With r2SCAN+rVV10, we obtain for Ge1 S7 Sb2 (P-42_1m, tetragonal) a formation energy per atom of -0.03 eV per atom.

Calculations on Cu5 Sb3 Th1 (Cmcm, orthorhombic) with r2SCAN+rVV10 yield a formation energy per atom of -0.17 eV per atom.

Calculations on Ca1 Hf2 N4 Zn1 (P-3m1, trigonal) with r²SCAN yield a formation energy per atom of -1.45 eV per atom.

Calculations on Br4 K1 Tl1 (I4_1/a, tetragonal) with r2SCAN+rVV10 yield a formation energy per atom of -1.07 eV per atom.

Calculations on As4 Cr1 Mg5 (P-3m1, trigonal) with r2SCAN+rVV10 yield a formation energy per atom of -0.64 eV per atom.

With r²SCAN, we obtain for face-centered cubic elemental tantalum a formation energy per atom of 0.24 eV per atom.

Calculations on Cu3 Sr1 (Cmcm, orthorhombic) with r²SCAN yield a formation energy per atom of 0.02 eV per atom.

Calculations on Ge3 Mg1 Mn4 (P4/nmm, tetragonal) with r²SCAN yield a formation energy per atom of -0.16 eV per atom.

Calculations on Cr4 La1 N4 (I4/m, tetragonal) with r²SCAN yield a formation energy per atom of -0.84 eV per atom.

Calculations on Sc5Pt2Bi (C2/c) with r²SCAN yield a formation energy per atom of -0.96 eV per atom.

Calculations on Co2 Mn1 O6 Si1 (Cmcm, orthorhombic) with r2SCAN+U yield a formation energy per atom of -1.96 eV per atom.

With r²SCAN, we obtain for Cr2 Ge1 Mn1 (Fm-3m, cubic) a formation energy per atom of -0.06 eV per atom.

With r2SCAN+U, we obtain for Cr5 F30 Hg1 Sc5 (I-4, tetragonal) a formation energy per atom of -3.52 eV per atom.

With HSE, we obtain for Cd1 N1 Na21 O37 Zr12 (Pm, monoclinic) a formation energy per atom of -2.55 eV per atom.

Calculations on Ti2Co3RhIn2 (Pn-3m) with r²SCAN yield a formation energy per atom of -0.39 eV per atom.

Calculations on Ca1 Ge1 P2 (I-42d, tetragonal) with r2SCAN+rVV10 yield a formation energy per atom of -0.64 eV per atom.

With r²SCAN, we obtain for NiNb2N4 (Pmc21) a formation energy per atom of -0.66 eV per atom.

Calculations on Hf1 Mo2 O6 (P2_1/c, monoclinic) with r²SCAN yield a formation energy per atom of -2.57 eV per atom.

Calculations on Lu3 O4 (C2/m, monoclinic) with r2SCAN+rVV10 yield a formation energy per atom of -3.67 eV per atom.

With r²SCAN, we obtain for Ca2 Cu2 Te3 (Pnma, orthorhombic) a formation energy per atom of -1.03 eV per atom.

With r2SCAN+rVV10, we obtain for Cr2 Mo2 Te5 (P-1, triclinic) a formation energy per atom of -0.33 eV per atom.

With r²SCAN, we obtain for Ge4 La5 Y1 (I4/mcm, tetragonal) a formation energy per atom of -0.85 eV per atom.

Calculations on NiS (P4/nmm) with r2SCAN+rVV10 yield a formation energy per atom of -0.34 eV per atom. In the lab, NiS (α) shows a formation enthalpy of -82 kJ/mol.

With r2SCAN+rVV10, we obtain for Ca1 In1 Sb2 Tl1 (R-3m, rhombohedral) a formation energy per atom of -0.46 eV per atom.